Computed values

Zn at the Cu(111)/α-quartz SiO2(0001) coincidence interface with O-terminated SiO2, most stable solute position, Γ = 1/0.66 atoms/nm², 4:1 interface supercell, twisted by 0°, SiO2 lattice strained 2.8% and 2.8% by r²SCAN (remark: an idealized interface, with no sites tried inside the SiO2) → Bader charge of the Zn solute 1.02 e